Calculations on the formation of HCl and SiF(OH)(OSiH$_{3}$)$_{2}$ from HF and SiCl(OH)(OSiH$_{3}$)$_{2}$ in aqueous solution (un-ionized molecules at 1 M in pure water, without explicit solvation) with LC-ωPBE-D3(BJ)/SMD//B3LYP-D4 (remark: checked against only a few measurements; the continuum hydrates HF too weakly) yield a free energy of reaction ΔG$_{r}$ (T = 25 °C) of -40.5 kJ/mol.
With ωB97M-V/SMD//B3LYP-D4, we obtain for the aqueous reaction HF + Ge(OH)3(NHGe(OH)3) → Ge(OH)3(NH2) + GeF(OH)3 (undissociated molecules at 1 mol/L in pure water, no explicit solvent) (remark: checked against only a few measurements; the continuum hydrates HF too weakly) a free energy of reaction ΔG$_{r}$ (T = 25 °C) of -44.5 kJ/mol and an electronic energy change of the reaction of -29.2 kJ/mol.
With ωB97M-V/SMD//B3LYP-D4, we obtain for the formation of Ti(OH)$_{3}$(OOH) and Ti(OH)$_{3}$(NH$_{2}$) from H$_{2}$O and Ti(OH)$_{2}$(OOH)(NHTi(OH)$_{3}$) in an aqueous medium (un-ionized molecules at 1 M in pure water, without explicit solvation) (remark: checked against only a few measurements) a free energy of reaction ΔG$_{r}$ (T = 25 °C) of -48.9 kJ/mol and an electronic energy change of the reaction of -28.7 kJ/mol.
Calculations on the aqueous-phase reaction NH$_{3}$ + Si(CH$_{3}$)$_{3}$(OSi(OH)$_{3}$) → Si(CH$_{3}$)$_{3}$(NH$_{2}$) + Si(OH)$_{4}$ (un-ionized molecules at 1 M in pure water, without explicit solvation) with LC-ωPBE-D3(BJ)/SMD//B3LYP-D4 (remark: checked against only a few measurements) yield a free energy of reaction ΔG$_{r}$ (T = 25 °C) of 57.9 kJ/mol.
Calculations on the formation of H$_{2}$ and Ge(OH)$_{2}$(GeH$_{3}$)$_{2}$ from H$_{2}$O and GeH(OH)(GeH$_{3}$)$_{2}$ in aqueous solution (un-ionized molecules at 1 M in pure water, without explicit solvation) with DLPNO-CCSD(T)/CBS//B3LYP-D4 plus ωB97M-V/SMD solvation (remark: checked against only a few measurements) yield a free energy of reaction ΔG$_{r}$ (T = 25 °C) of -15.0 kJ/mol.
With PBE0-D3(BJ)/SMD//B3LYP-D4, we obtain for the aqueous reaction NH3 + Al(OH)2(NHAl(OH)2(H2O))(H2O) → Al(OH)2(NH2)(H2O) + Al(OH)2(NH2)(H2O) (undissociated molecules at 1 mol/L in pure water, no explicit solvent) (remark: checked against only a few measurements) a free energy of reaction ΔG$_{r}$ (T = 25 °C) of -56.4 kJ/mol.
With LC-ωPBE-D3(BJ)/SMD//B3LYP-D4, we obtain for the formation of CH$_{3}$COOH and Si(OH)$_{2}$(SiH$_{3}$)(SnH$_{3}$) from CH$_{3}$C(O)OOH and SiH(OH)(SiH$_{3}$)(SnH$_{3}$) in aqueous solution (un-ionized molecules at 1 M in pure water, without explicit solvation) (remark: checked against only a few measurements) a free energy of reaction ΔG$_{r}$ (T = 25 °C) of -436.2 kJ/mol.
Calculations on the formation of AsH$_{3}$ and Ga(OH)$_{3}$(H$_{2}$O) from H$_{2}$O and Ga(OH)$_{2}$(AsH$_{2}$)(H$_{2}$O) in aqueous solution (un-ionized molecules at 1 M in pure water, without explicit solvation) with DLPNO-CCSD(T)/CBS//B3LYP-D4 plus ωB97M-V/SMD solvation (remark: checked against only a few measurements) yield a free energy of reaction ΔG$_{r}$ (T = 25 °C) of -2.5 kJ/mol.
With ωB97M-V/C-PCM//B3LYP-D4, we obtain for the formation of H$_{2}$O and Si(OH)(OSiH$_{3}$)$_{3}$ from H$_{2}$O$_{2}$ and SiH(OSiH$_{3}$)$_{3}$ in aqueous solution (un-ionized molecules at 1 M in pure water, without explicit solvation) (remark: checked against only a few measurements) a free energy of reaction ΔG$_{r}$ (T = 25 °C) of -440.8 kJ/mol.
Calculations on the aqueous reaction HF + [SiH(OH)(BH3)(SiH3)]⁻ → [SiF(OH)(BH3)(SiH3)]⁻ + H2 (undissociated molecules at 1 mol/L in pure water, no explicit solvent) with PBE0-D3(BJ)/SMD//B3LYP-D4 (remark: ωB97M-V favors borates' fluorination far too much, to judge by measurements; the continuum hydrates HF too weakly; continuum solvation is poor at so high a charge) yield a free energy of reaction ΔG$_{r}$ (T = 25 °C) of -110.6 kJ/mol.
Calculations on the formation of H$_{2}$O and GeF(OH)$_{2}$(OSiH$_{3}$) from H$_{2}$O$_{2}$ and GeF(OH)$_{2}$(SiH$_{3}$) in aqueous solution (un-ionized molecules at 1 M in pure water, without explicit solvation) with ωB97M-V/C-PCM//B3LYP-D4 (remark: checked against only a few measurements) yield a free energy of reaction ΔG$_{r}$ (T = 25 °C) of -433.4 kJ/mol.
With DLPNO-CCSD(T)/CBS//B3LYP-D4 plus ωB97M-V/SMD solvation, we obtain for the aqueous reaction HOOCCOOH + Sn(OH)3(OSn(OH)3) → Sn(OH)3(OC(O)(C(O)(OH))) + Sn(OH)4 (undissociated molecules at 1 mol/L in pure water, no explicit solvent) (remark: checked against only a few measurements) a free energy of reaction ΔG$_{r}$ (T = 25 °C) of -9.0 kJ/mol.
With PBE0-D3(BJ)/SMD//B3LYP-D4, we obtain for the formation of H$_{2}$ and Ge(OH)(GeH$_{3}$)$_{2}$(SiH$_{3}$) from H$_{2}$O and GeH(GeH$_{3}$)$_{2}$(SiH$_{3}$) in aqueous solution (un-ionized molecules at 1 M in pure water, without explicit solvation) (remark: checked against only a few measurements) a free energy of reaction ΔG$_{r}$ (T = 25 °C) of 17.0 kJ/mol.
Calculations on the aqueous reaction H3PO4 + Si(OH)3(OSiF(OH)2) → SiF(OH)2(OP(O)(OH)2) + Si(OH)4 (un-ionized molecules at 1 M in pure water, without explicit solvation) with r2SCAN-D4/SMD//B3LYP-D4 (remark: checked against only a few measurements) yield a free energy of reaction ΔG$_{r}$ (T = 25 °C) of 15.9 kJ/mol.
Calculations on the reaction Si(NH$_{2}$)$_{2}$(NHSiH$_{3}$)$_{2}$ + H$_{3}$PO$_{4}$ → SiH$_{3}$(NH$_{2}$) + Si(NH$_{2}$)$_{2}$(NHSiH$_{3}$)(OP(O)(OH)$_{2}$) in water (un-ionized molecules at 1 M in pure water, without explicit solvation) with LC-ωPBE-D3(BJ)/SMD//B3LYP-D4 (remark: checked against only a few measurements) yield a free energy of reaction ΔG$_{r}$ (T = 25 °C) of -69.9 kJ/mol.
Calculations on the aqueous reaction HF + H4O4Si2 (SMILES O[Si]1(O)O[SiH2]O1) → SiF(OH)2(OSiH2OH) (un-ionized molecules at 1 M in pure water, without explicit solvation) with ωB97M-V/C-PCM//B3LYP-D4 (remark: checked against only a few measurements) yield a free energy of reaction ΔG$_{r}$ (T = 25 °C) of -117.9 kJ/mol.
Calculations on the formation of H$_{2}$O and SiH(OH)(SiH$_{3}$)$_{2}$ from H$_{2}$O$_{2}$ and SiH$_{2}$(SiH$_{3}$)$_{2}$ in aqueous solution (un-ionized molecules at 1 M in pure water, without explicit solvation) with LC-ωPBE-D3(BJ)/SMD//B3LYP-D4 (remark: checked against only a few measurements) yield a free energy of reaction ΔG$_{r}$ (T = 25 °C) of -399.4 kJ/mol.
With ωB97M-V/SMD//B3LYP-D4, we obtain for the reaction HF + [SiH$_{2}$(OH)(BH$_{3}$)]⁻ → SiH$_{2}$F(OH) + [BH$_{4}$]⁻ in aqueous solution (un-ionized molecules at 1 M in pure water, without explicit solvation) (remark: ωB97M-V favors borates' fluorination far too much, to judge by measurements; the continuum hydrates HF too weakly; continuum solvation is poor at so high a charge) a free energy of reaction ΔG$_{r}$ (T = 25 °C) of -135.4 kJ/mol and an electronic energy change of the reaction of -133.1 kJ/mol.
Calculations on the formation of Si(OH)$_{2}$(SiH$_{3}$)$_{2}$ and H$_{2}$ from H$_{2}$O and SiH(OH)(SiH$_{3}$)$_{2}$ in aqueous solution (un-ionized molecules at 1 M in pure water, without explicit solvation) with ωB97M-V/SMD//B3LYP-D4 (remark: checked against only a few measurements) yield a free energy of reaction ΔG$_{r}$ (T = 25 °C) of -73.5 kJ/mol and an electronic energy change of the reaction of -62.2 kJ/mol.
With DLPNO-CCSD(T)/CBS//B3LYP-D4 plus ωB97M-V/SMD solvation, we obtain for the aqueous reaction H2O + [Si(OH)3(OAl(OH)3)]⁻ → Si(OH)4 + [Al(OH)4]⁻ (un-ionized molecules at 1 M in pure water, without explicit solvation) (remark: checked against only a few measurements) a free energy of reaction ΔG$_{r}$ (T = 25 °C) of 24.9 kJ/mol.
With r2SCAN-D4/SMD//B3LYP-D4, we obtain for the aqueous reaction HF + Si(OH)2(CH2SiH3)2 → SiH3(CH3) + SiF(OH)2(CH2SiH3) (undissociated molecules at 1 mol/L in pure water, no explicit solvent) (remark: checked against only a few measurements; the continuum hydrates HF too weakly) a free energy of reaction ΔG$_{r}$ (T = 25 °C) of -142.6 kJ/mol.
With PBE0-D3(BJ)/SMD//B3LYP-D4, we obtain for the aqueous reaction H2O + Hf(OH)3(NH2) → NH3 + Hf(OH)4 (undissociated molecules at 1 mol/L in pure water, no explicit solvent) (remark: checked against only a few measurements) a free energy of reaction ΔG$_{r}$ (T = 25 °C) of -74.6 kJ/mol.
With PBE0-D3(BJ)/SMD//B3LYP-D4, we obtain for the aqueous reaction HCl + Ta(O)(OH)2(OTa(O)(OH)2) → Ta(O)Cl(OH)2 + Ta(O)(OH)3 (undissociated molecules at 1 mol/L in pure water, no explicit solvent) (remark: checked against only a few measurements) a free energy of reaction ΔG$_{r}$ (T = 25 °C) of -14.3 kJ/mol.
Calculations on the formation of SiHF$_{3}$ and H$_{2}$ from HF and SiH$_{2}$F$_{2}$ in aqueous solution (un-ionized molecules at 1 M in pure water, without explicit solvation) with PBE0-D3(BJ)/SMD//B3LYP-D4 (remark: checked against only a few measurements; the continuum hydrates HF too weakly) yield a free energy of reaction ΔG$_{r}$ (T = 25 °C) of -109.4 kJ/mol.